DFT results

compound	space group	functional	computed band gap [eV]
calcium palladium hydride Ca2PdH5	#71	r2SCAN+rVV10	0.00
thallium silver cadmium selenide TlAgCdSe2	#156	an optimally tuned hybrid with spin-orbit coupling	0.94